Computed values

an O vacancy with 2 N in place of 2 O beside it near the interface of orthorhombic Hf0.5Zr0.5O2(100) on amorphous SiO2 (0.7 Å into the orthorhombic Hf0.5Zr0.5O2 from interface 1) was studied in HSE (remark: one site in one model; a metastable level; involves a charge at which two N have bonded as N2 or its anion; includes a wider rearrangement of the stack; its depth differs with its charge; this method missed its lab check), where its ε(+6/+5) − E_VBM (orthorhombic Hf0.5Zr0.5O2) equals 1.79 eV.
Within HISS, a V_O–2H complex near the o-Hf0.5Zr0.5O2(100)/a-Al2O3 interface (0.7 Å into the amorphous Al2O3 from interface 1) (remark: one site in one model; the same calculation in HSE06 missed its lab check) is found to have an ε(+2/0) − E_VBM (orthorhombic Hf0.5Zr0.5O2) of 4.49 eV.